DFT results

compound & symmetry & functional & result \\
\hline
GaOSY$_3$ & No. 11 & r²SCAN & ε′(633 nm) 0.53; ε″(633 nm) 13 \\
Ca$_2$Ir$_3$Rh & No. 166 & r²SCAN & formation energy -0.51 eV atom⁻¹ \\
Ag$_8$AuPt$_2$ & No. 12 & r²SCAN & calculated band gap in the presence of spin-orbit coupling 0.00 eV \\
GeHf$_2$Ni$_9$ & No. 123 & r²SCAN & CIELAB lightness 82; a* (CIELAB colour) 2; b* coordinate in CIELAB colour space 6; CIE 1976 a,b chroma 6 \\
AuBIr$_3$La & No. 191 & r²SCAN & 11 component of the elastic stiffness tensor in Voigt notation 311 GPa; 12 component of the elastic stiffness tensor in Voigt notation 142 GPa; 13 component of the elastic stiffness tensor in Voigt notation 146 GPa; 33 component of the elastic stiffness tensor in Voigt notation 321 GPa; 44 component of the elastic stiffness tensor in Voigt notation 61.3 GPa \\
AmCrEuO$_6$Sn & No. 216 & r2SCAN+U & imaginary part of the interband dielectric function at 0.5 eV 6.3; imaginary part of the interband dielectric function at 0.75 eV 0.37; imaginary part of the interband dielectric function at 1 eV 0.10; imaginary part of the interband dielectric function at 1.25 eV 0.00; imaginary part of the interband dielectric function at 1.5 eV 0.00; imaginary part of the interband dielectric function at 2 eV 0.01 \\
BaHInSi & No. 156 & r²SCAN & electron mass m* in the basal (ab) plane 0.25 m_e; electron effective mass along c 0.62 m_e \\
NiPtZn$_2$ & No. 225 & r²SCAN & imaginary part of the interband dielectric function at 0.5 eV 40; imaginary part of the interband dielectric function at 0.75 eV 23; imaginary part of the interband dielectric function at 1 eV 17; imaginary part of the interband dielectric function at 1.25 eV 16; imaginary part of the interband dielectric function at 1.5 eV 16; imaginary part of the interband dielectric function at 2 eV 13 \\